DFT results

ordered Hg0.4Zn0.6Se0.4S0.2Te0.4 [P1, no. 1], Cm ordering, 54% unlike pairs; Stillinger-Weber (force field); relative energy vs. the Cm ordering with 46% heteroatomic pairs: 2.087 meV atom⁻¹